A Zn-on-Al substitution paired with a C-on-Al substitution in alpha-Al2O3 (charge 0, C1 symmetry, local vibrational mode: the highest of 3) was studied in PBEsol at r2SCAN's lattice (remark: its lab check passed, but had no case like this), where its vibrational frequency in the harmonic approximation equals 1462 1/cm.
Within r2SCAN meta-GGA, an O atom (neighbours Ga at 1.89 Å (which has 4 O), In at 2.04 Å (5 O), In at 2.06 Å (3 O); 2.52 Å from the defect) at an O vacancy holding one H (charge 0; as H on metal; the missing O was bonded to 4 In; nearest metals In at 2.1 Å, In at 2.1 Å, In at 2.6 Å, In at 2.6 Å and In at 2.9 Å) in amorphous 3:1:1 indium-gallium-zinc oxide (remark: not checked against measurements; a learned potential made the glass; it may ionize in a larger cell; this form is never the stable one in HSE06) is found to have a ¹⁷O a_iso of -37.5 MHz, an oxygen-17 principal hyperfine parameter A of smallest magnitude of -25.3 MHz, a principal ¹⁷O hyperfine coupling constant of intermediate magnitude of -25.5 MHz and an oxygen-17 principal hyperfine parameter A of largest magnitude of -61.8 MHz.
The band of the rock of NH2 bonded to Si (mixed with the motion of the slab's own bonds; the higher in wavenumber of 2 such; one mode per cell) on amorphous Si2N2O surface terminated with 1.7 NH2, 3.4 OH and 3.4 NH groups per nm² (1.2 nm² supercell) was studied in r2SCAN+rVV10 (remark: not checked against measurements; one small patch, and a learned potential made the glass), where its IR intensity per cell from the dynamic dipole normal to the surface equals 0.1 km/mol.
the dissociation of adsorbed CH2C(CH2)CHO into adsorbed CH2C(CH2)CO and H on Ru(0001) was studied in RPBE//rev-vdW-DF2, where its activation energy from the adsorbed reactant equals 0.31 eV.
Within ωB97M-V//ωB97X-D3(BJ), the gas-phase dissociation SiCl2(OiPr)⁺ → SiCl2 + OiPr⁺ (rearranged) (remark: not checked against measurements) is found to have an E_diss at 0 K of 1.57 eV.
A Mn-on-La substitution in A-type La2O3 (total magnetic moment 4 μB for q = 0 and 5 μB for q = -1) was studied in DD-r2SCAN (remark: the carrier changes its orbital on the way; one vibration describes it poorly; such barriers missed their lab check, and real ones can be far lower), where its classical thermal barrier for electron capture from the 1D configuration-coordinate model, starting charge state 0 equals 0.22 eV and its electron capture barrier from Marcus theory (initial charge state 0) equals 0.16 eV.
Within HSE06 hybrid DFT, an Os-on-Hf substitution in m-HfO2 (most stable configuration of each charge state) (remark: not checked against measurements) is found to have a trap level Et − Ev (0/-) of 3.54 eV, a linear pressure coefficient of ε(0/-1) − E_VBM of 12 meV/GPa and a pressure coefficient of the (0/-1) transition level relative to the conduction band, as depth below the CBM of -12 meV/GPa.
initially bare rutile TiO2(110), after adsorbing 5.2 HF per nm² (1.15 nm² cell) was studied in rev-vdW-DF2//r2SCAN+rVV10 (remark: a rebuilt layer, which a real surface needn't reach; sensitive to the slab's thickness), where its vacuum potential energy step change from the unmodified surface, relative to the deep-slab potential equals -0.09 eV.